First-principles data

PBEsol on HSE06 geometries run on amorphous Al2O3 capped with amorphous ZrO2, interstitial H (charge +1; 1.8 Å into the amorphous Al2O3 from the interface; nearest its centre are H at 0.0 Å, O at 1.0 Å and O at 1.6 Å) in a stack (remark: atoms' shifts narrowly missed their lab check; one small model of the interface) finished: initial-state O 1s binding-energy shift caused by the defect (one atom 1.0 Å from the defect's centre) = 1.00 eV, initial-state O 1s binding-energy shift caused by the defect (one atom 1.6 Å from the defect's centre) = -0.08 eV, initial-state Al 2p binding-energy shift caused by the defect (one atom 2.4 Å from the defect's centre) = 0.17 eV, initial-state Al 2p binding-energy shift caused by the defect (one atom 2.5 Å from the defect's centre) = 0.03 eV, initial-state O 1s binding-energy shift caused by the defect (one atom 2.7 Å from the defect's centre) = 0.16 eV, initial-state Al 2p binding-energy shift caused by the defect (one atom 2.7 Å from the defect's centre) = 0.05 eV
PBEsol on HSE06 geometries run on SiO2 on (111) silicon (model 2), Si dangling bond (backed by three O) (charge 0; spin moment 1 μB; 1.2 Å into the amorphous SiO2 from the interface; nearest its centre are Si at 0.0 Å, O at 1.6 Å and O at 1.6 Å) in a stack (remark: atoms' shifts narrowly missed their lab check; one small model of the interface) finished: initial-state O 1s binding-energy shift caused by the defect (one atom 3.8 Å from the defect's centre) = 0.01 eV, initial-state Si 2p binding-energy shift caused by the defect (mean over 2 atoms 3.9 Å from the defect's centre) = 0.01 eV, initial-state O 1s binding-energy shift caused by the defect (one atom 3.9 Å from the defect's centre) = 0.01 eV
PBEsol on HSE06 geometries run on amorphous InGa3Zn2O8 capped with amorphous HfO2, O vacancy with added 2 H (charge +4; 1.0 Å into the amorphous HfO2 from the interface; nearest its centre are O at 1.5 Å, H at 1.6 Å and O at 1.8 Å) in a stack (remark: atoms' shifts narrowly missed their lab check; one small model of the interface; includes a wider rearrangement of the stack; the passivant doesn't stay bonded at the defect) finished: initial-state O 1s binding-energy shift caused by the defect (one atom 4.3 Å from the defect's centre) = 0.30 eV
PBEsol on HSE06 geometries run on amorphous SiO2 capped with amorphous HfO2, interstitial O (charge 0; 3.4 Å into the amorphous HfO2 from the interface; nearest its centre are O at 0.0 Å, O at 1.4 Å and Hf at 2.2 Å) in a stack (remark: atoms' shifts narrowly missed their lab check; one small model of the interface) finished: initial-state O 1s binding-energy shift caused by the defect (one atom 2.6 Å from the defect's centre, the higher in value of 2 sorts there) = 0.10 eV, initial-state O 1s binding-energy shift caused by the defect (mean over 2 atoms 2.7 Å from the defect's centre) = 0.00 eV, initial-state O 1s binding-energy shift caused by the defect (one atom 3.1 Å from the defect's centre) = -0.07 eV, initial-state Hf 4f binding-energy shift caused by the defect (one atom 3.2 Å from the defect's centre) = -0.08 eV, initial-state Hf 4f binding-energy shift caused by the defect (one atom 3.4 Å from the defect's centre) = 0.01 eV, initial-state O 1s binding-energy shift caused by the defect (one atom 3.5 Å from the defect's centre) = -0.03 eV